Calculated properties

a bilayer of WSSe (Se-W-S from the bottom) on WSSe (S-W-Se from the bottom) in AbA CbC stacking (stacking written from the bottom layer up, anion sites capitalized) was studied in rev-vdW-DF2 (remark: not checked against measurements), where its interlayer shear mode frequency in the rigid-layer approximation equals 9.0 cm^-1 and its interlayer breathing mode of rigid layers equals 24.8 cm^-1.
a bilayer of α-In2Se3 (fourfold side down) on α-In2Se3 (fourfold side up) in AcBbA BaAcB stacking (sites lettered from the bottom, anions in capitals) was studied in optB86b-vdW (remark: not checked against measurements), where its interlayer shear mode frequency in the rigid-layer approximation equals 11.0 cm^-1 and its interlayer breathing mode of rigid layers equals 21.6 cm^-1.